First-principles data

fluorinated m-HfO2(-111) with 18.3 F/nm², ligand transfer F* + Al(CH3)3 → CH3* + AlF(CH3)2, which hands CH3 to a top Hf atom (originally bonded to 5 F and 3 O; already with 1 CH3 in place of as many F), 1.31 nm² surface cell / r²SCAN+rVV10 (remark: a surface atom is also pulled from its site; the product has a lower form; the starting surface has a lower form; the surface is metastable, as it has a lower form) / length of the new C-Hf bond in the product 2.16 Å